Calculated properties

1. Ru/o-Hf₀.₅Zr₀.₅O₂/Ru stack in short circuit ((111)-oriented Pca2_1 film, (0001)-oriented metal), 6 cation planes thick, ordered alloy, hcp Ru strained to fit the film, abrupt single-domain model, polarization counted from cubic fluorite, with 1/2 O added and 1/2 H added for each outermost cation at its top interface, polarized toward the top interface: TASK on r²SCAN+rVV10 geometries (remark: the same calculation in HSE06 missed its lab check; the film became distorted at an interface) n-type SBH (polarization away from the interface) 2.37 eV, φ_Bn at the interface where P points from the film into the electrode 3.08 eV, φ_Bp at the interface where P points from the electrode into the film 3.01 eV, Φ_p (P pointing toward the interface) 2.30 eV
2. a shorted capacitor of polar (Pca21) Hf0.5Zr0.5O2 (001) between Mo(110) electrodes, 8 cation planes thick, ordered alloy, bcc Mo strained to fit the film, abrupt single-domain model, polarization counted from cubic fluorite, with 1 O removed for each outermost cation at its top interface, polarized toward the top interface: RPBE on r²SCAN+rVV10 geometries (remark: the same calculation in HSE06 missed its lab check) n-type SBH (polarization away from the interface) 1.27 eV, φ_Bn at the interface where P points from the film into the electrode 0.37 eV, φ_Bp at the interface where P points from the electrode into the film 2.84 eV, Φ_p (P pointing toward the interface) 3.75 eV
3. tetragonal (P4mm) PbTiO₃(001) sandwiched between RuO₂-terminated SrRuO₃(001) electrodes under short-circuit conditions, 17 cation planes thick, ending in PbO, cubic perovskite SrRuO3 strained to fit the film, abrupt single-domain model, with Sr in place of all the outermost cations at its top interface, polarized away from the top interface: LDA on r²SCAN+rVV10 geometries (remark: the same calculation in HSE06 missed its lab check; sensitive to spin; a band edge is near the Fermi level in r2SCAN+rVV10, so carriers may spill into the film) n-type SBH (polarization away from the interface) 1.25 eV, φ_Bn at the interface where P points from the film into the electrode -0.06 eV, φ_Bp at the interface where P points from the electrode into the film 0.29 eV, Φ_p (P pointing toward the interface) 1.60 eV
4. short-circuited Al(001)/wurtzite Al₀.₆₇Sc₀.₃₃N(0001)/Al(001) capacitor, 8 cation layers thick, ordered alloy with minority cations in zigzag chains, fcc Al strained to match the film, abrupt interfaces, single domain: r²SCAN+rVV10 (remark: the same calculation in HSE06 missed its lab check; an electrode reconstructed) n-type SBH (polarization away from the interface) 0.56 eV, φ_Bn at the interface where P points from the film into the electrode 1.21 eV, φ_Bp at the interface where P points from the electrode into the film 2.81 eV, Φ_p (P pointing toward the interface) 2.16 eV
5. W/o-Hf₀.₅Zr₀.₅O₂/W stack in short circuit ((001)-oriented Pca2_1 film, (110)-oriented metal), 8 cation planes thick, ordered alloy, bcc W strained to fit the film, single domain, polarization counted from cubic fluorite, with Si in place of all the outermost cations at its top interface, polarized toward the top interface: RPBE on r²SCAN+rVV10 geometries (remark: the same calculation in HSE06 missed its lab check) n-type SBH (polarization away from the interface) 1.35 eV, φ_Bn at the interface where P points from the film into the electrode 1.08 eV, φ_Bp at the interface where P points from the electrode into the film 2.81 eV, Φ_p (P pointing toward the interface) 3.08 eV
6. short-circuited Pt/PbTiO₃/Pt heterostructure (tetragonal P4mm film, all layers (001)-oriented), 17 cation planes with PbO outermost, ε_biaxial = -2%, Pt in the fcc structure strained to the film's in-plane cell, sharp-interface monodomain model: PBEsol on r²SCAN+rVV10 geometries (remark: the same calculation in HSE06 missed its lab check) n-type SBH (polarization away from the interface) 1.32 eV, φ_Bn at the interface where P points from the film into the electrode 0.73 eV, φ_Bp at the interface where P points from the electrode into the film 0.41 eV, Φ_p (P pointing toward the interface) 1.00 eV
7. short-circuited Pt(111)/wurtzite Al₀.₆₇Sc₀.₃₃N(0001)/Pt(111) capacitor, 8 cation planes thick, ordered alloy with zigzag chains of the rarer cation, fcc Pt strained to fit the film, abrupt single-domain model, with 2/3 N added for each outermost cation at its top interface, polarized toward the top interface: PBEsol with a finer k-mesh on r²SCAN+rVV10 geometries (remark: the same calculation in HSE06 missed its lab check) n-type SBH (polarization away from the interface) 1.49 eV, φ_Bn at the interface where P points from the film into the electrode 1.87 eV, φ_Bp at the interface where P points from the electrode into the film 1.32 eV, Φ_p (P pointing toward the interface) 0.94 eV
8. tetragonal (P4mm) BaTiO₃(001) sandwiched between RuO₂-terminated SrRuO₃(001) electrodes under short-circuit conditions, 17 cation planes thick, ending in BaO, cubic perovskite SrRuO3 strained to fit the film, abrupt single-domain model, with Sr in place of all the outermost cations at its top interface, polarized away from the top interface: PBEsol on r²SCAN+rVV10 geometries (remark: the same calculation in HSE06 missed its lab check; sensitive to spin; a band edge may be pinned at the Fermi level) n-type SBH (polarization away from the interface) 0.84 eV, φ_Bn at the interface where P points from the film into the electrode 0.12 eV, φ_Bp at the interface where P points from the electrode into the film 0.96 eV, Φ_p (P pointing toward the interface) 1.68 eV